{"formula": "LiGe2As3(021)", "sg": "Cc, #9", "xc": "r2SCAN+rVV10", "remark": "perhaps lowered by a distortion", "surface energy γ [J/m^2]": 0.69}
{"formula": "Mg4Al6O12Te", "sg": "I-43m", "case": "(211) surface", "xc": "r²SCAN", "remark": "may be polar", "surface energy γ [J/m^2]": 1.86}
{"formula": "AlW3(100)", "sg": "Pm-3n, #223", "xc": "r²SCAN", "surface energy γ [J/m^2]": 3.22}
{"formula": "InSc3S(201)", "sg": "Pnma, #62", "xc": "r2SCAN+rVV10", "surface energy γ [J/m^2]": 1.19}